First-principles data

aqueous reaction H6F2O4Si4 (SMILES F[Si]1(F)O[SiH2]O[SiH2]O[SiH2]O1) + H3PO4 → SiF2(OP(O)(OH)2)(OSiH2OSiH2OSiH2OH), undissociated species, c = 1 mol/L, pure H2O as implicit solvent only | LC-ωPBE-D3(BJ)/SMD//B3LYP-D4 (remark: checked against only a few measurements) | G(products) − G(reactants) at 25 °C: 32.2 kJ/mol
the aqueous reaction HF + Si(OH)2(CH2OH)(OSiH3) → SiF(OH)2(CH2OH) + SiH3(OH), undissociated molecules at 1 mol/L in pure water, no explicit solvent | r2SCAN-D4/SMD//B3LYP-D4 (remark: checked against only a few measurements; the continuum hydrates HF too weakly) | G(products) − G(reactants) at 25 °C: -34.0 kJ/mol
aqueous reaction H2O2 + Si(OH)3(Si(OH)3) → H2O + Si(OH)3(OSi(OH)3), undissociated species, c = 1 mol/L, pure H2O as implicit solvent only | ωB97M-V/SMD//B3LYP-D4 (remark: checked against only a few measurements) | G(products) − G(reactants) at 25 °C: -589.3 kJ/mol | electronic reaction energy: -610.1 kJ/mol
reaction H₂O + In(OH)₂(NHInCl₂(H₂O))(H₂O) → In(OH)₂(NH₂)(H₂O) + InCl₂(OH)(H₂O) in water, undissociated species, c = 1 mol/L, pure H2O as implicit solvent only | ωB97M-V/C-PCM//B3LYP-D4 (remark: checked against only a few measurements) | G(products) − G(reactants) at 25 °C: 12.4 kJ/mol
aqueous-phase reaction between SiF₃(AsH₂) and H₂O₂ forming SiF₃(OAsH₂) and H₂O, undissociated species, c = 1 mol/L, pure H2O as implicit solvent only | LC-ωPBE-D3(BJ)/SMD//B3LYP-D4 (remark: checked against only a few measurements) | G(products) − G(reactants) at 25 °C: -383.4 kJ/mol
aqueous-phase reaction between SiH(CH₃)₃ and HF forming SiF(CH₃)₃ and H₂, undissociated species, c = 1 mol/L, pure H2O as implicit solvent only | DLPNO-CCSD(T)/CBS//B3LYP-D4 plus ωB97M-V/SMD solvation (remark: checked against only a few measurements; the continuum hydrates HF too weakly) | G(products) − G(reactants) at 25 °C: -119.8 kJ/mol
the aqueous reaction HOCl + H14Si9 (SMILES [SiH2]1[SiH]2[SiH2][SiH]3[SiH2][SiH]1[SiH2][SiH]3[SiH2]2) → HCl + H14OSi9 (SMILES O[Si]12[SiH2][SiH]3[SiH2][SiH]([SiH2][SiH]1[SiH2]3)[SiH2]2), undissociated molecules at 1 mol/L in pure water, no explicit solvent | ωB97M-V/C-PCM//B3LYP-D4 (remark: checked against only a few measurements) | G(products) − G(reactants) at 25 °C: -310.0 kJ/mol
reaction H₃PO₄(aq) + In(OH)₂(OInF₂(H₂O))(H₂O)(aq) → P(O)(OH)₂(OInF₂(H₂O))(aq) + In(OH)₃(H₂O)(aq), undissociated species, c = 1 mol/L, pure H2O as implicit solvent only | DLPNO-CCSD(T)/CBS//B3LYP-D4 plus ωB97M-V/SMD solvation (remark: checked against only a few measurements) | G(products) − G(reactants) at 25 °C: 3.9 kJ/mol
aqueous-phase reaction between HCl and Sn(OH)₃(OSnF₃) forming SnF₃Cl and Sn(OH)₄, undissociated species, c = 1 mol/L, pure H2O as implicit solvent only | r2SCAN-D4/SMD//B3LYP-D4 (remark: checked against only a few measurements) | G(products) − G(reactants) at 25 °C: -48.9 kJ/mol
the aqueous reaction HCl + AlCl2(PH2)(H2O) → PH3 + AlCl3(H2O), undissociated molecules at 1 mol/L in pure water, no explicit solvent | DLPNO-CCSD(T)/CBS//B3LYP-D4 plus ωB97M-V/SMD solvation (remark: checked against only a few measurements) | G(products) − G(reactants) at 25 °C: -116.0 kJ/mol
the aqueous reaction H3PO4 + Zr(OH)3(OSiF3) → SiF3(OP(O)(OH)2) + Zr(OH)4, undissociated molecules at 1 mol/L in pure water, no explicit solvent | ωB97M-V/C-PCM//B3LYP-D4 (remark: checked against only a few measurements) | G(products) − G(reactants) at 25 °C: 47.4 kJ/mol
reaction H₂O₂ + Ga(OH)₂(NHGaCl₂(H₂O))(H₂O) → GaCl₂(OOH)(H₂O) + Ga(OH)₂(NH₂)(H₂O) in water, undissociated species, c = 1 mol/L, pure H2O as implicit solvent only | PBE0-D3(BJ)/SMD//B3LYP-D4 (remark: checked against only a few measurements) | G(products) − G(reactants) at 25 °C: 20.1 kJ/mol
the aqueous reaction H2O2 + Al(OH)2(NH2)(H2O) → Al(OH)2(ONH2)(H2O) + H2O, undissociated molecules at 1 mol/L in pure water, no explicit solvent | ωB97M-V/C-PCM//B3LYP-D4 (remark: checked against only a few measurements) | G(products) − G(reactants) at 25 °C: -97.8 kJ/mol
aqueous-phase reaction between SiH₂(NH₂)₂ and H₂O₂ forming SiH(OH)(NH₂)₂ and H₂O, undissociated species, c = 1 mol/L, pure H2O as implicit solvent only | DLPNO-CCSD(T)/CBS//B3LYP-D4 plus ωB97M-V/SMD solvation (remark: checked against only a few measurements) | G(products) − G(reactants) at 25 °C: -458.1 kJ/mol